Calculated properties

Hf4Ti3C2N5 (space group R3m) | r²SCAN | lattice constant a: 3.153 Å | lattice constant c: 53.59 Å
hexagonal ordered Mn5Ge1.5Si1.5 (space group P-62m), neutral Mn vacancy (next to 3 Ge, 2 Mn and 3 Si), supercell size: 32 atoms | HISS | density of states within about 0.4 eV of the Fermi level: 0.288 states/eV per atom | spin polarisation near the Fermi level: -30.59 % | net spin moment of the cell: 66.29 μB | largest spin moment on one atom: 3.930 μB
tetragonal PdAgZn2 intermetallic (space group P4/mmm) | GGA-PBEsol | formation energy: -0.31 eV/atom
cubic LaFeF6 (lanthanum iron fluoride) (space group Fm-3m) | PBEsol+U+SOC | calculated band gap: 3.56 eV
AuAsO3 (space group C2/m) | GGA-PBEsol | shear modulus (Hill average): 40.82 GPa | Young's modulus (Hill average): 109.0 GPa | Poisson's ratio (Hill average): 0.335 | longitudinal speed of sound in a polycrystal: 4.467 km/s | transverse speed of sound in a polycrystal: 2.224 km/s | elastic Debye temperature: 317.0 K
monoclinic MnIrCl6 (manganese iridium chloride) (space group C2) | r2SCAN+rVV10 | magnetic moment: 0.50 μB/atom
orthorhombic Sr5Au2Ag intermetallic (space group Fmmm), substitutional Ni impurity at the Au site, site fraction 1/8 | optB86b-vdW | density of states within about 0.4 eV of the Fermi level: 0.645 states/eV per atom
Y2RhGa3 intermetallic, (10-10) thin film, with a thickness of about 14 Å, orientation given in the ordered crystal's own axes | HSEsol | density of states within about 0.2 eV of the Fermi level: 0.337 states/eV per atom
orthorhombic ordered Cs0.75Na0.25Te (010) surface (space group Immm), thickness t = 12.9 Å | r²SCAN | mean distance to the nearest neighbour: 3.165 Å | distance between the film's outermost nuclei: 11.85 Å | shortest distance between two atoms: 2.781 Å
orthorhombic ordered Sc2Te0.5Se0.5 (space group Cmcm) | r²SCAN | density of states within about 0.4 eV of the Fermi level: 0.795 states/eV per atom | energy of mixing from Sc2Te and Sc2Se in the I4/mmm structure: 25.61 meV/atom
trigonal K2CsAt3 (10-10) surface (space group P-3m1), thickness t = 9.0 Å | HSE | surface energy: 0.22 J/m2
trigonal ScInGaN3 (scandium indium gallium nitride) (space group P3m1), neutral Sc vacancy (site 1 of 2), supercell size: 36 atoms | r²SCAN | mean outward shift of the defect site's first shell of neighbours: 0.196 Å | largest shift of a host atom: 0.222 Å
B2 PdMn, substitutional Sb impurity at the Mn site, site fraction 1/16 | r²SCAN | density of states within about 0.4 eV of the Fermi level: 0.473 states/eV per atom | spin polarisation near the Fermi level: -2.89 % | net spin moment of the cell: 3.793 μB | largest spin moment on one atom: 4.140 μB
tetragonal Ta5Nb2 intermetallic (space group I4/mmm), (101) slab, thickness t = 9.7 Å | r²SCAN | surface energy: 2.69 J/m2
Y3C (space group R-3m), (11-20) surface, 8.9 Å film | r²SCAN | mean distance to the nearest neighbour: 2.610 Å | distance between the film's outermost nuclei: 7.227 Å | shortest distance between two atoms: 2.278 Å
tetragonal RbK2Mn2F7 (rubidium potassium manganese fluoride) (space group I4/mmm), substitutional Al impurity at the Mn site, site fraction 1/4 | r2SCAN+rVV10 (remark: not the ground state) | substitution energy: -0.22 eV
CaCu2In (space group Pmma), neutral O interstitial, 32-atom cell, from the pure elements | MACE-MPA-0 (machine-learned potential) | formation energy: -3.24 eV
rhombohedral ordered In0.25Al0.75Sb (space group R3m) | N12 (remark: doubtful: it includes the strain energy of another functional's geometry) | formation energy: -0.01 eV/atom
tetragonal Nb3TiC2N2 (space group I4/mmm), substitutional Mo impurity at the Nb site (next to 2 C and 4 N), site fraction 1/12 | r²SCAN | lattice constant a: 4.407 Å | lattice constant c: 8.790 Å | mean distance from the doped site to its 6 nearest neighbours: 2.225 Å | change in volume per atom: -0.414 %
delta-SnAu (space group P63/mmc), substitutional Si impurity at the Sn site, 4.17% Si substitution | WC (remark: doubtful) | density of states within about 0.4 eV of the Fermi level: 0.434 states/eV per atom
L12 Rh3Nb, substitutional Si impurity at the Rh site, 4.17% Si substitution | r²SCAN | density of states within about 0.4 eV of the Fermi level: 0.540 states/eV per atom
hexagonal Zr6RuIn2 intermetallic (space group P-62m) | r²SCAN | volume: 22.0 Å³/atom
orthorhombic Au8Ag3In2 intermetallic (space group Cmmm), substitutional Ge impurity at the In site, site fraction 1/4 | r²SCAN | lattice constant a: 7.782 Å | lattice constant b: 16.80 Å | lattice constant c: 3.945 Å | mean distance from the doped site to its 8 nearest neighbours: 2.783 Å | change in volume per atom: -1.148 %
triclinic Al2In2AsSb3 (space group P1), neutral As self-interstitial, supercell size: 32 atoms | GGA-PBEsol (remark: doubtful: the moment doesn't fit the electron count, so bands are partly filled on this k-mesh) | net spin moment of the cell: 0.895 μB | largest spin moment on one atom: 0.158 μB